According to r2SCAN+rVV10, the band of the rock of SiH2 bonded to Cl and Ge (one mode per cell) at the reacting site after the step SiH2Cl2(g) → SiH2Cl* + Cl* (at the two atoms of one dimer (bare Si and bare Ge)) on H/Si(001)-(2×1) (fully covered apart from the reacting sites) (2.4 nm² cell) (remark: not checked against measurements; the product may have lower forms) has an infrared intensity (per cell, field normal to the surface) of 0.0 km/mol.
At the RPBE//rev-vdW-DF2 level, CH₂CH* → CH₂C* + H* on Rh(100) shows an activation barrier from the adsorbed reactant of 0.41 eV.